* amorphous InGaZnO4 (a-InGaZnO4), O atom (bonded to 2 In, 1 Ga and 1 Zn; 2.73 Å from the defect) at an O vacancy holding one H (charge -1; as H on metal; the missing O was bonded to 1 In and 2 Zn; nearest metals Zn at 1.9 Å, In at 2.2 Å, Zn at 2.4 Å, Ga at 3.0 Å and Zn at 3.5 Å): LAK on r2SCAN geometries (remark: such values missed their lab check; a learned potential made the glass; metals trap two of the electrons, and in HSE06 such forms are almost never as stable as charge +1) ¹⁷O QCC (C_Q) 2.25 MHz
* amorphous In-Ga-Zn-O (In:Ga:Zn = 5:1:6), O atom (bonded to 2 In and 1 Ga at 1.86 to 2.21 Å), no defects, quench #3: LAK on r2SCAN geometries (remark: such values missed their lab check; a learned potential made the glass) ¹⁷O QCC (C_Q) 2.56 MHz